Crystal & Symmetry & Case & Functional & Result & measured \\
\hline
pyrite-type germanium dioxide & - & O$_\text{i}^{0}$, 24-atom supercell & PBE+D3(BJ) & calculated max. energy gap near E$_F$ 0.855 eV; calculated E$_{LUMO}$ − E$_{HOMO}$ 0.855 eV & undoped GeO2 (rutile, P42/mnm): band gap = 4.68 eV \\
VCo$_2$Sn & Fm-3m & (110) surface plane, 6.3 Å thick film & DFT (PBEsol) & surface energy γ 1.77 J m-2 & - \\
WMoSe$_2$Te$_2$ & P3m1 & Ti$_\text{W}$, site fraction 1/4 & rev-vdW-DF2 & unit cell dimension a 3.445 angstrom; c-axis lattice parameter 13.46 angstrom; average of the 6 shortest interatomic distances from the doping site 2.643 angstrom; change in average atomic volume 0.473 % & - \\
BaSrZn2O2S2 & Amm2 & (010) surface, 3.9 Å film & DFT (PBEsol) & calculated electronic band gap 2.71 eV & - \\
LaYTa$_2$O$_8$ & C2 & Y$_\text{Ta}^{0}$ (site 1 of 2), 24-atom supercell & DFT (PBEsol) & M$_{tot}$ per cell 2 μ_B; largest local spin magnetic moment μ$_{spin}$ 0.366 μ_B & - \\
potassium fluoride (KF) & Fm-3m & (001) surface plane, 5.4 Å thick film & DFT (PBE) & valence band maximum below the vacuum level 5.91 eV & KF (Fm-3m): ionisation energy = 10.44 eV (photoelectric threshold) \\
HfVGe & I4/mmm & (001) surface plane, 21.6 Å thick film & DFT (PBE) & average nearest-neighbor distance 2.652 angstrom; slab thickness d between the centres of the outermost atoms 18.90 angstrom; shortest nearest-neighbor distance 2.624 angstrom & - \\
ordered Mg$_{0.25}$Zn$_{0.75}$Cl$_2$ & P1 & - & r2SCAN meta-GGA & E$_{form}$ -1.53 eV/atom & - \\
ordered GaAs$_{0.2}$Sb$_{0.8}$ & Imm2 & - & DFT (PBE) & unit cell dimension a 4.345 angstrom; cell length b 21.66 angstrom; c-axis lattice parameter 6.100 angstrom; density 5.269 g/cm3; average nearest-neighbor distance 2.616 angstrom; shortest nearest-neighbor distance 2.513 angstrom & - \\
NbSiC$_2$ & P3m1 & - & DFT-LDA & electronic DOS in a window of about ±0.4 eV centered on the Fermi energy 0.290 states/eV per atom & - \\
BST50 (BaSrTi$_2$O$_6$) & Fm-3m & - & DFT (PBEsol) & calculated electronic band gap 1.82 eV & Ba0.5Sr0.5TiO3 (alloy, Pm-3m): optical gap = 3.05 eV (film, spin-coated at 5500 rpm on Si(100), annealed 850 C, reflectance Tauc plot) \\
Nb$_2$V$_2$CN$_3$ & P1 & Va$_\text{N}^{0}$ (next to 2 Nb and 4 V), 32-atom supercell, referenced to the pure elements & DFT (PBE) & ΔE$_f$ 1.19 eV & - \\
HfZrS$_2$Se$_2$ & Cm & 2D form, 2-layer & PBE+D3(BJ) & average nearest-neighbor distance 2.583 angstrom; thickness between the outermost atoms 8.984 angstrom; mean interlayer distance 5.932 angstrom & - \\
Pt2Mo-type VNi$_2$ & - & (001) surface plane, 11.4 Å thick film & DFT (PBE) & average nearest-neighbor distance 2.512 angstrom; slab thickness d between the centres of the outermost atoms 10.06 angstrom; shortest nearest-neighbor distance 2.510 angstrom & - \\
InGaAl4P6 & C222 & - & GFN1-xTB (tight binding) & V/N 22.3 Å3/atom & - \\
α-magnesium bismuthide & P-3m1 & (11-20) surface plane, 9.3 Å thick film & DFT (PBEsol) & work function Φ 4.10 eV & - \\